diamond cubic Si [Fd3̄m], tin-carbon pair (Sn_Si–Cᵢ), net magnetization 1 μB (q = +1), 0 μB (q = 0) / HISS / mass-weighted displacement ΔQ between the charge states (+1/0): 1.01 amu^½ Å / largest displacement of an atom between the charge states (+1/0): 0.10 Å
4H-SiC, magnesium-magnesium pair (Mg_Si–Mg_Si), hk configuration on the Si sublattice, M = 3 μB (q = -1) and 2 μB (q = -2), metastable geometry in the -2 charge state / HISS (remark: the spin is unsure; the pair isn't bound at some charges) / mass-weighted displacement ΔQ between the charge states (-1/-2): 0.87 amu^½ Å / largest displacement of an atom between the charge states (-1/-2): 0.09 Å
alpha-quartz SiO2 [P3221], S on O's site next to interstitial Li, net spin 0 μB at charge +1 and 1 μB at charge 0 / r²SCAN (remark: one charge is never the lowest (negative U); the pair isn't bound at some charges) / mass-weighted displacement ΔQ between the charge states (+1/0): 7.79 amu^½ Å / largest displacement of an atom between the charge states (+1/0): 1.04 Å
α-Al₂O₃, technetium-on-aluminum substitution (Tc_Al), net magnetization 1 μB (q = -1), 0 μB (q = -2) / HSE06 / mass-weighted displacement ΔQ between the charge states (-1/-2): 1.52 amu^½ Å / largest displacement of an atom between the charge states (-1/-2): 0.10 Å
m-HfO₂, magnesium-vacancy pair (Mg_Hf–V_O), O site in a shell of 4 Hf, mean radius 2.20 Å, charge states -1 and -2 with net moments of 1 μB and 0 μB respectively, the -1 state being metastable / HISS / mass-weighted displacement ΔQ between the charge states (-1/-2): 2.90 amu^½ Å / largest displacement of an atom between the charge states (-1/-2): 0.11 Å
anatase TiO₂ [I4₁/amd], iron-on-titanium substitution (Fe_Ti), net magnetization 4 μB (q = 0), 5 μB (q = -1) / HISS / mass-weighted displacement ΔQ between the charge states (0/-1): 2.11 amu^½ Å / largest displacement of an atom between the charge states (0/-1): 0.21 Å
zinc-blende Si₀.₅Ge₀.₅ [F4̄3m], vacancy-hydrogen pair (V_Ge–Hᵢ), alloy with ordered site occupancy, spin-only moment 0 μ_B at charge state -1, 1 μ_B at charge state -2 / DD-r2SCAN (remark: the same atoms are lower as another defect; the spin is unsure) / mass-weighted displacement ΔQ between the charge states (-1/-2): 3.26 amu^½ Å / largest displacement of an atom between the charge states (-1/-2): 0.32 Å
sinoite (Si₂N₂O), titanium-on-silicon substitution (Ti_Si), total spin moment of 2 μB in the -2 charge state and 1 μB in the -3 charge state, with a metastable structure in the -2 charge state / DD-r2SCAN (remark: one charge is never the lowest (negative U)) / mass-weighted displacement ΔQ between the charge states (-2/-3): 1.69 amu^½ Å / largest displacement of an atom between the charge states (-2/-3): 0.25 Å